Computed values

mono-H-terminated Si(111), one H per top-layer Si, etch step (*Si)SiI3 + I(g) → *Si• + SiI4(g) (I• breaking the last Si-Si back bond), 1.15 nm² cell / RPBE//r2SCAN+rVV10 (remark: r2SCAN+rVV10 missed its lab check on barriers; a lower path may exist; its electronic state is in doubt; semilocal DFT tends to lower or remove radicals' barriers) / E_TS − E_intermediate for the reverse step: 1.65 eV
supported Sb_4 cluster on θ-TaN(0001) terminated by a complete NH layer at the next N positions, lowest form found, unreacted with the surface / r2SCAN+rVV10 (remark: this method missed its lab check; the program warned about an electronic state; the slab's magnetism may be an artefact; an idealized termination) / binding energy per atom relative to isolated adatoms (positive = bound): 1.53 eV / dissociation energy for loss of one atom as an isolated adatom: 2.76 eV / E_b = (E_slab + n E_atom − E_cluster/slab)/n: 2.43 eV / fragmentation energy into adsorbed clusters of 2 and 2 atoms: 2.98 eV
the gas-phase protolysis Cu(acac)2 + (CH3)3CNH2 → Cu((CH3)3CNH)(acac) + Hacac, Hacac: acetylacetone (enol), acac: acetylacetonate / ωB97X-D3(BJ) / interatomic distance R(Cu-N) of the newly created bond in the first product: 1.80 Å / Mayer bond index for the Cu-N bond formed in the first product: 1.07 / Hirshfeld charge of Cu in the first product: 0.51 e / d(H–O) of the new bond in the second product: 1.01 Å / H–O Mayer bond order in the second product (new bond): 0.86
HfF4(100), ligand transfer F* + Zn(C2H5)2 → C2H5* + ZnF(C2H5), which hands C2H5 to a top Hf atom (originally bonded to 6 F), 1.52 nm² cell / r2SCAN+rVV10 (remark: this method missed its lab check on barriers; a higher saddle may lie on the way; the barrier may be largely the molecule's release from another site) / energy barrier from the adsorbed state: 0.10 eV / transition-state energy relative to the separated reactants: -0.78 eV / reverse barrier from the adsorbed products: 0.37 eV / overall activation barrier including product desorption (maximum energy increase from any state to a subsequent one): 2.01 eV